tetrafluorobenzene (C6H2F4) in P2_1/c, No. 14, at 8 GPa
functional: HSE06+D3(BJ)
remark: without LO-TO splitting
top zone-centre optical mode: 3358 cm^-1